Simulation summary

Formula	Space group	System	Functional	Remark	Result
PbPo	Fm-3m	(001) surface, 16.4 Å film	rVV10	-	IP 4.6 eV
Y2Ni4ZnAs3	P-4m2	neutral Ni interstitial, 30-atom cell	r2SCAN-L	-	density of states within about 0.4 eV of the Fermi energy 0.527 states/eV per atom
MgPt2Ga	P4/mmm, tetragonal	Ni_Pt, 1 in every 16 substituted	PET-OMat-S (machine-learned potential)	-	energy of substitution 0.9 eV
Ti3Cu4In	P4/mmm, tetragonal	-	DFT-r2SCAN	-	density of states within about 0.4 eV of the Fermi energy 0.646 states/eV per atom; spin polarization ratio near the Fermi energy 11.66 %; largest local spin magnetic moment μ_spin 0.961 μB
Pt8Cu	I4/mmm, tetragonal	-	DFT-PBEsol	-	volume per atom 15 Å^3/atom
indium bismuthide	P4/nmm, tetragonal	Lu_In, Lu doping level: 6.25%	DFT-PBEsol	-	density of states within about 0.4 eV of the Fermi energy 0.405 states/eV per atom
WRu3Al2	P4/mmm, tetragonal	(110)-oriented surface, t_film = 8.5 Å	DFT (LDA)	-	work function φ 4.9 eV
SrCuMnSe3	Cmcm, orthorhombic	(110)-oriented surface, t_film = 11.2 Å	DFT-r2SCAN	-	work function φ 4.5 eV
ScFe4Al8	I4/mmm, tetragonal	Sc_Fe[0], 26-atom simulation cell	r2SCAN+rVV10	-	density of states within about 0.4 eV of the Fermi energy 0.466 states/eV per atom; spin polarization ratio near the Fermi energy -27.36 %; net magnetic moment of the simulation cell (spin only) 11.09 μB; largest local spin magnetic moment μ_spin 2.089 μB
scandium monosulfide	P6_3/mmc, hexagonal	In_Sc, 1 in every 16 substituted	DFT-PBEsol	-	energy of substitution 4.4 eV
Mg6Pt2Ag	P-3m1	(10-10) surface, 15.9 Å film	HSE12	doubtful: it includes the strain energy of another functional's geometry	surface formation energy 1.0 J/m²
La2Pd2Au3	C2/m, monoclinic	V_Pd[0], 28-atom supercell, elemental reference states	r2SCAN+D3(BJ)	-	E_form 1.2 eV